Computed values

Task: estimate the r²SCAN molecular dynamics result for the recoil ejection of Br from the surface of Br/Si(100) at a coverage of 13.5 nm⁻² (substrate initially bare with p(2×2) buckled dimers) (outermost Br atom with 1 Br-Si bond to the surface, 5.369 eV recoil along the outward surface normal, 1.18 nm² cell, 0 K, single trajectory).
Answer: greatest force pulling the Br back 2.47 eV/Å, rise of the Br at the greatest force 0.81 Å, angle of its flight from the normal (as the Br comes clear) 30 degrees, kinetic energy of its lateral motion (as the Br comes clear) 0.11 eV, kinetic energy of the slab (as the Br comes clear) 1.04 eV and largest displacement in the slab (as the Br comes clear) 0.77 Å